Computed values

## Sn2HfGeN4 (Cm)
PET-OMat-S (machine-learned potential) results
remark: without LO-TO splitting
highest phonon wavenumber at q = 0 (without LO–TO splitting): 751 cm-1

## monoclinic AuFeV2O7 (#5)
PET-OMat-S (machine-learned potential) results
remark: without LO-TO splitting
highest phonon wavenumber at q = 0 (without LO–TO splitting): 860 cm-1

## V2Ni (Fm-3m), at 6 GPa
MEAM (force field) results
remark: without LO-TO splitting
highest phonon wavenumber at q = 0 (without LO–TO splitting): 319 cm-1

## cubic Ba2PbTiO6 (#225)
GGA-PBEsol results
remark: without LO-TO splitting
highest phonon wavenumber at q = 0 (without LO–TO splitting): 731 cm-1

## cubic TiW (#221), (001) plane strained biaxially by +1%, remaining dimensions unchanged
EAM (force field) results
remark: without LO-TO splitting
highest phonon wavenumber at q = 0 (without LO–TO splitting): 243 cm-1

## Rb4AgCl5 (Immm)
PET-OMat-S (machine-learned potential) results
remark: without LO-TO splitting
highest phonon wavenumber at q = 0 (without LO–TO splitting): 166 cm-1

## orthorhombic HfWO5 (#38)
PET-OMat-S (machine-learned potential) results
remark: without LO-TO splitting
highest phonon wavenumber at q = 0 (without LO–TO splitting): 865 cm-1

## hexagonal TaMo5N6 (#187)
PET-OMat-S (machine-learned potential) results
remark: without LO-TO splitting
highest phonon wavenumber at q = 0 (without LO–TO splitting): 579 cm-1

## trigonal FePt5 (#164)
SevenNet-l3i5 (machine-learned potential) results
remark: without LO-TO splitting
highest phonon wavenumber at q = 0 (without LO–TO splitting): 248 cm-1

## SnSe, sheet, +2% biaxial strain in its plane
LDA results
remark: without LO-TO splitting
highest phonon wavenumber at q = 0 (without LO–TO splitting): 205 cm-1

## tetragonal MgHfO3 (#140)
LDA results
remark: without LO-TO splitting
highest phonon wavenumber at q = 0 (without LO–TO splitting): 935 cm-1

## trigonal GaAlAsSb (#156)
r²SCAN results
remark: without LO-TO splitting
highest phonon wavenumber at q = 0 (without LO–TO splitting): 325 cm-1

## monoclinic NbTa2Si6 (#12)
PET-MAD-S 1.6 (machine-learned potential) results
remark: without LO-TO splitting
highest phonon wavenumber at q = 0 (without LO–TO splitting): 344 cm-1

## GaAl2B2N5 (R3m), -2.4% uniaxial strain along [0001]
GGA-PBE results
remark: without LO-TO splitting
highest phonon wavenumber at q = 0 (without LO–TO splitting): 1172 cm-1

## tetragonal In2GaAs3 (#119), (001)-plane biaxial strain: +1.2%
GGA-PBEsol results
remark: without LO-TO splitting
highest phonon wavenumber at q = 0 (without LO–TO splitting): 235 cm-1

## tetragonal Pb2NbZrO6 (#123)
GGA-PBE results
remark: without LO-TO splitting
highest phonon wavenumber at q = 0 (without LO–TO splitting): 641 cm-1

## ilmenite-type LiTaO3 (R-3)
SevenNet-0+D3(BJ) (machine-learned potential) results
remark: without LO-TO splitting
highest phonon wavenumber at q = 0 (without LO–TO splitting): 762 cm-1

## trigonal InAlPAs (#156), +4.5% uniaxial deformation along [11-20]
GGA-PBE results
remark: without LO-TO splitting
highest phonon wavenumber at q = 0 (without LO–TO splitting): 361 cm-1

## cubic CdSe (#216)
PBE+D3(BJ) results
remark: without LO-TO splitting
highest phonon wavenumber at q = 0 (without LO–TO splitting): 169 cm-1
lab value: zone-centre TO phonon = 169 cm⁻¹ (zincblende, 300 K)

## trigonal ScGaS3 (#156)
PBE+D3(BJ) results
remark: without LO-TO splitting
highest phonon wavenumber at q = 0 (without LO–TO splitting): 422 cm-1

## hexagonal HfNbN2 (#187), at a pressure of 15 GPa
GGA-PBEsol results
remark: without LO-TO splitting
highest phonon wavenumber at q = 0 (without LO–TO splitting): 701 cm-1

## B1 ScS
WC results
remark: without LO-TO splitting
highest phonon wavenumber at q = 0 (without LO–TO splitting): 321 cm-1

## cubic InF3 (#221), (110)-plane biaxial strain: -3%
MACE-MPA-0+D3(BJ) (machine-learned potential) results
remark: without LO-TO splitting
highest phonon wavenumber at q = 0 (without LO–TO splitting): 626 cm-1

## orthorhombic NiRh2Al5 (#25)
PET-OMat-S (machine-learned potential) results
remark: without LO-TO splitting
highest phonon wavenumber at q = 0 (without LO–TO splitting): 406 cm-1